First-principles data

amorphous In-Ga-Zn oxide (In:Ga:Zn = 1:2:1), O atom (neighbours Zn at 1.98 Å (which has 5 O), Ga at 2.01 Å (5 O), In at 2.18 Å (5 O), In at 2.25 Å (5 O); 2.79 Å from the defect) at an O vacancy (charge +2; the missing O was bonded to 3 In; nearest metals In at 2.3 Å, In at 2.5 Å, In at 2.7 Å, Ga at 3.3 Å and Ga at 3.9 Å), 1 eV broadening, energy scale calibrated to ZnO's measured peak by r2SCAN with a full core hole (remark: such values missed their lab check; a learned potential made the glass) -> O K-edge XAS peak position (5th of 5 peaks) 542.7 eV
a-InGaZnO (In:Ga:Zn = 2:1:1), O atom (neighbours Zn at 1.90 Å (which has 4 O), In at 2.09 Å (6 O), In at 2.15 Å (7 O)), melt-quench model no. 2, without defects, 1 eV smearing, energy calibration from the experimental ZnO peak position by LAK with a full core hole on r2SCAN geometries (remark: such values missed their lab check; a learned potential made the glass) -> O K-edge XAS peak position (5th of 5 peaks) 546.3 eV
amorphous In2O3, O atom (neighbours In at 2.10 Å (which has 6 O), In at 2.19 Å (6 O), In at 2.19 Å (6 O)), defect-free, quenched sample 4, 1 eV broadening, energy scale calibrated to ZnO's measured peak by r2SCAN with half a core hole (remark: such values missed their lab check; a learned potential made the glass) -> O K-edge XAS peak position (5th of 5 peaks) 546.6 eV
a-InGaZnO (In:Ga:Zn = 10:1:1), O atom (neighbours In at 2.04 Å (which has 5 O), In at 2.08 Å (6 O), In at 2.09 Å (5 O)), melt-quench model no. 4, without defects, 1 eV smearing, energy calibration from the experimental ZnO peak position by r2SCAN with a full core hole (remark: such values missed their lab check; a learned potential made the glass) -> O K-edge XAS peak position (5th of 5 peaks) 544.2 eV
amorphous InGaZnO4, O atom (neighbours Ga at 1.85 Å (which has 4 O), In at 2.19 Å (6 O), In at 2.23 Å (6 O), In at 2.63 Å (6 O); 3.93 Å from the defect) at an O vacancy (charge +2; the missing O was bonded to 2 Ga and 1 Zn; nearest metals Ga at 2.3 Å, Zn at 2.4 Å, Ga at 2.4 Å, Ga at 3.1 Å and In at 3.5 Å), 1 eV broadening, energy scale calibrated to ZnO's measured peak by r2SCAN with half a core hole (remark: such values missed their lab check; a learned potential made the glass) -> O K-edge XAS peak position (5th of 5 peaks) 545.8 eV
a-InGaZnO (In:Ga:Zn = 4:1:1), O atom (neighbours Ga at 1.82 Å (which has 4 O), Zn at 1.85 Å (4 O), In at 2.22 Å (4 O); 3.37 Å from the defect) at an O vacancy (charge 0; the missing O was bonded to 3 In and 1 Ga; nearest metals Ga at 1.5 Å, In at 1.8 Å, In at 2.3 Å, In at 2.8 Å and In at 3.8 Å), broadening = 1 eV, energy calibrated to expt. ZnO peak by LAK with a full core hole on r2SCAN geometries (remark: such values missed their lab check; a learned potential made the glass) -> O K-edge XAS peak position (5th of 5 peaks) 546.7 eV
a-InGaZnO (In:Ga:Zn = 2:1:2), O atom (neighbours Zn at 2.05 Å (which has 4 O), In at 2.16 Å (5 O), In at 2.32 Å (5 O), In at 2.32 Å (5 O)), melt-quench model no. 1, without defects, 1 eV smearing, energy calibration from the experimental ZnO peak position by LAK with a full core hole on r2SCAN geometries (remark: such values missed their lab check; a learned potential made the glass) -> O K-edge XAS peak position (5th of 5 peaks) 545.5 eV
non-crystalline In-Ga oxide of metal composition In:Ga = 3:1, O atom (neighbours In at 2.12 Å (which has 5 O), In at 2.13 Å (5 O), In at 2.21 Å (5 O), In at 2.44 Å (6 O); 1.59 Å from the defect) at an O vacancy (charge +2; the missing O was bonded to 3 In; nearest metals In at 2.3 Å, In at 2.4 Å, In at 2.5 Å, In at 2.8 Å and Ga at 3.7 Å), broadening = 1 eV, energy calibrated to expt. ZnO peak by r2SCAN with a full core hole (remark: such values missed their lab check; a learned potential made the glass) -> O K-edge XAS peak position (5th of 5 peaks) 547.0 eV